First-principles data

## amorphous In-Ga-Zn oxide (In:Ga:Zn = 5:1:3), O atom (bonded to 2 Ga and 1 Zn; 3.70 Å from the defect) at interstitial H (charge -1; as a hydroxyl; nearest metals Zn at 2.6 Å, In at 2.6 Å, Ga at 2.6 Å, Zn at 2.6 Å and Ga at 2.7 Å)
r²SCAN results
remark: not checked against measurements; a learned potential made the glass; it may ionize in a larger cell; metals trap two of the electrons, and in HSE06 such forms are almost never as stable as charge +1; includes a lasting rearrangement of the glass; without the cell's charged background, about 0.2 eV higher per unit of positive charge; with the core hole its sign may differ
O 1s XPS binding energy shift (initial-state approximation) referenced to the mean of all O sites in the defect-free film: 0.71 eV
initial-state oxygen 1s core-electron binding energy minus that of the same atom without the defect: 0.00 eV

## amorphous In-Zn mixed oxide with a molar In-to-Zn ratio of 5:1, O atom (bonded to 4 In; 3.84 Å from the defect) at an O vacancy holding one H (charge -1; as H on metal; the missing O was bonded to 4 In; nearest metals In at 1.9 Å, In at 2.0 Å, In at 2.3 Å, In at 2.9 Å and Zn at 3.7 Å)
r²SCAN results
remark: not checked against measurements; a learned potential made the glass; it may ionize in a larger cell; metals trap two of the electrons, and in HSE06 such forms are almost never as stable as charge +1; without the cell's charged background, about 0.2 eV higher per unit of positive charge; with the core hole its sign may differ
O 1s XPS binding energy shift (initial-state approximation) referenced to the mean of all O sites in the defect-free film: -0.10 eV
initial-state oxygen 1s core-electron binding energy minus that of the same atom without the defect: -0.15 eV

## amorphous In-Zn mixed oxide with a molar In-to-Zn ratio of 2:1, O atom (bonded to 4 In; 2.59 Å from the defect) at interstitial H (charge -1; as H on metal; nearest metals In at 1.9 Å, In at 1.9 Å, In at 2.5 Å, In at 3.1 Å and In at 3.4 Å)
r²SCAN results
remark: not checked against measurements; a learned potential made the glass; the structure isn't a minimum in HSE06; usually not the lowest form at this charge; includes a lasting rearrangement of the glass; without the cell's charged background, about 0.2 eV higher per unit of positive charge; with the core hole its sign may differ
O 1s XPS binding energy shift (initial-state approximation) referenced to the mean of all O sites in the defect-free film: 0.33 eV
initial-state oxygen 1s core-electron binding energy minus that of the same atom without the defect: -0.09 eV

## amorphous In-Ga-Zn oxide (In:Ga:Zn = 3:1:2), O atom (bonded to 2 In and 1 Ga; 3.32 Å from the defect) at an O vacancy (charge 0; the missing O was bonded to 2 In, 1 Ga and 1 Zn; nearest metals In at 1.7 Å, Ga at 1.8 Å, In at 2.7 Å, Zn at 2.7 Å and Ga at 3.6 Å)
r²SCAN results
remark: not checked against measurements; a learned potential made the glass; with the core hole its sign may differ
O 1s XPS binding energy shift (initial-state approximation) referenced to the mean of all O sites in the defect-free film: -0.56 eV
initial-state oxygen 1s core-electron binding energy minus that of the same atom without the defect: -0.27 eV

## amorphous In-Ga mixed oxide with a molar In-to-Ga ratio of 2:1, O atom (bonded to 1 In and 3 Ga; to 3 Ga without the defect; 3.08 Å from the defect) at an O vacancy (charge 0; the missing O was bonded to 2 In and 2 Ga; nearest metals Ga at 1.6 Å, Ga at 1.7 Å, In at 2.6 Å, In at 2.8 Å and Ga at 3.4 Å)
r²SCAN results
remark: not checked against measurements; a learned potential made the glass; includes a lasting rearrangement of the glass; with the core hole its sign may differ
O 1s XPS binding energy shift (initial-state approximation) referenced to the mean of all O sites in the defect-free film: 0.52 eV
initial-state oxygen 1s core-electron binding energy minus that of the same atom without the defect: -0.06 eV

## amorphous Ga-Zn mixed oxide with a molar Ga-to-Zn ratio of 1:5, O atom (bonded to 2 Ga and 2 Zn; 3.45 Å from the defect) at interstitial H (charge -1; as H on metal; nearest metals Zn at 1.7 Å, Zn at 1.8 Å, Zn at 2.9 Å, Zn at 3.0 Å and Ga at 3.1 Å)
r²SCAN results
remark: not checked against measurements; a learned potential made the glass; usually not the lowest form at this charge; without the cell's charged background, about 0.2 eV higher per unit of positive charge; with the core hole its sign may differ
O 1s XPS binding energy shift (initial-state approximation) referenced to the mean of all O sites in the defect-free film: 0.28 eV
initial-state oxygen 1s core-electron binding energy minus that of the same atom without the defect: 0.23 eV

## amorphous Ga2O3, O atom (bonded to 3 Ga; 3.24 Å from the defect) at an O vacancy (charge +2; the missing O was bonded to 3 Ga; nearest metals Ga at 2.4 Å, Ga at 2.7 Å, Ga at 2.8 Å, Ga at 3.0 Å and Ga at 3.0 Å)
r²SCAN results
remark: not checked against measurements; a learned potential made the glass; without the cell's charged background, about 0.2 eV higher per unit of positive charge; with the core hole its sign may differ
O 1s XPS binding energy shift (initial-state approximation) referenced to the mean of all O sites in the defect-free film: 0.82 eV
initial-state oxygen 1s core-electron binding energy minus that of the same atom without the defect: -0.04 eV

## amorphous indium gallium zinc oxide with an atomic ratio of In:Ga:Zn = 2:1:2, O atom (bonded to 1 In and 3 Zn; 3.30 Å from the defect) at interstitial H (charge -1; as a hydroxyl; nearest metals Zn at 2.6 Å, In at 2.6 Å, In at 2.9 Å, In at 2.9 Å and In at 3.0 Å)
r²SCAN results
remark: not checked against measurements; a learned potential made the glass; it may ionize in a larger cell; metals trap two of the electrons, and in HSE06 such forms are almost never as stable as charge +1; without the cell's charged background, about 0.2 eV higher per unit of positive charge; with the core hole its sign may differ
O 1s XPS binding energy shift (initial-state approximation) referenced to the mean of all O sites in the defect-free film: 0.02 eV
initial-state oxygen 1s core-electron binding energy minus that of the same atom without the defect: 0.02 eV

## amorphous In-Ga mixed oxide with a molar In-to-Ga ratio of 3:1, O atom (bonded to 4 In; 2.28 Å from the defect) at interstitial H (charge -1; as H on metal; nearest metals In at 1.7 Å, In at 2.0 Å, In at 3.0 Å, In at 3.3 Å and In at 3.4 Å)
r²SCAN results
remark: not checked against measurements; a learned potential made the glass; usually not the lowest form at this charge; without the cell's charged background, about 0.2 eV higher per unit of positive charge; with the core hole its sign may differ
O 1s XPS binding energy shift (initial-state approximation) referenced to the mean of all O sites in the defect-free film: 0.06 eV
initial-state oxygen 1s core-electron binding energy minus that of the same atom without the defect: -0.20 eV

## amorphous indium gallium zinc oxide with an atomic ratio of In:Ga:Zn = 1:4:1, O atom (bonded to 1 Ga and 2 Zn; 3.63 Å from the defect) at an O vacancy holding two H (charge 0; as two H on metals; the missing O was bonded to 1 In, 1 Ga and 1 Zn; nearest metals Zn at 2.1 Å, Ga at 2.2 Å, In at 2.6 Å, Ga at 2.8 Å and Zn at 3.1 Å)
r²SCAN results
remark: not checked against measurements; a learned potential made the glass; with the core hole its sign may differ
O 1s XPS binding energy shift (initial-state approximation) referenced to the mean of all O sites in the defect-free film: -0.39 eV
initial-state oxygen 1s core-electron binding energy minus that of the same atom without the defect: -0.01 eV

## amorphous indium gallium zinc oxide with an atomic ratio of In:Ga:Zn = 10:1:1, O atom (bonded to 4 In; 3.27 Å from the defect) at interstitial H (charge -1; as a hydroxyl; nearest metals Ga at 2.7 Å, Zn at 2.7 Å, In at 2.8 Å, In at 3.0 Å and In at 3.2 Å)
r²SCAN results
remark: not checked against measurements; a learned potential made the glass; it may ionize in a larger cell; metals trap two of the electrons, and in HSE06 such forms are almost never as stable as charge +1; includes a lasting rearrangement of the glass; without the cell's charged background, about 0.2 eV higher per unit of positive charge; with the core hole its sign may differ
O 1s XPS binding energy shift (initial-state approximation) referenced to the mean of all O sites in the defect-free film: 0.35 eV
initial-state oxygen 1s core-electron binding energy minus that of the same atom without the defect: 0.40 eV

## amorphous indium gallium zinc oxide with an atomic ratio of In:Ga:Zn = 1:3:6, O atom (bonded to 3 Zn; 3.11 Å from the defect) at an O vacancy holding one H (charge -1; as H on metal; the missing O was bonded to 2 Ga and 1 Zn; nearest metals Ga at 1.7 Å, Zn at 1.9 Å, Ga at 2.5 Å, Zn at 3.2 Å and Ga at 3.3 Å)
r²SCAN results
remark: not checked against measurements; a learned potential made the glass; it may ionize in a larger cell; metals trap two of the electrons, and in HSE06 such forms are almost never as stable as charge +1; without the cell's charged background, about 0.2 eV higher per unit of positive charge; with the core hole its sign may differ
O 1s XPS binding energy shift (initial-state approximation) referenced to the mean of all O sites in the defect-free film: -0.68 eV
initial-state oxygen 1s core-electron binding energy minus that of the same atom without the defect: -0.03 eV